Computed values

[r2SCAN with HSE06 band edges] diamond cubic Si [#227], point defect Ce_Si (remark: not converged with the cell's size; less sure for a partly filled d or f shell; a charge may not be stable; not checked against measurements): (+1/0) charge transition level above the VBM = 0.66 eV, (+1/0) charge transition level below the CBM = 0.48 eV, (0/-1) charge transition level above the VBM = 0.79 eV, (0/-1) charge transition level below the CBM = 0.35 eV
[transition-state theory on optB88-vdW//r2SCAN+rVV10] bare Mo(110), reaction Mo(CO)6 → Mo(CO)5* + CO* at a full inhibitor layer of (dimethylamino)trimethylsilane (bound by SiMe3(NMe2) → SiC5H14N* + ½ H2; 2.0 per nm²), 1.54 nm² cell, gas at 10 Pa (remark: not checked against measurements; from a constrained structure, not a true saddle; its electronic state is in doubt; the inhibitors move aside, over an unknown barrier; the rate leaves out the wait in a deeper state, so may be far too fast; the top may be a constrained point on the way into the layer; with estimated vibrations): Arrhenius activation energy of the reaction from the adsorbed state at 250 °C = 0.74 eV, lg(k/s⁻¹) for the reaction starting from the adsorbed state, 250 °C = 3.7
[HSE06 on r2SCAN geometries] InGaZnO4 in a low-density amorphous state at 5.53 g/cm³, O atom (bonded to 4 In; 3.09 Å from the defect) at an O vacancy holding one H (charge -1; as H on metal; the missing O was bonded to 2 In and 1 Ga; nearest metals Ga at 2.0 Å, In at 2.6 Å, In at 2.9 Å, Ga at 2.9 Å and Zn at 3.3 Å) (remark: such values missed their lab check; a learned potential made the glass; metals trap two of the electrons, and in HSE06 such forms are almost never as stable as charge +1): electric quadrupole coupling constant C_Q of the O-17 nucleus = -2.25 MHz
[PBE0-D3(BJ)//ωB97X-D3(BJ)] gas-phase reaction between OsO4 and SiH4 yielding the addition product OsH(O)3(SiH3O) (remark: not checked against measurements): ΔH‡ (298 K, singlet path, vs. separated reactants) = 125.7 kJ/mol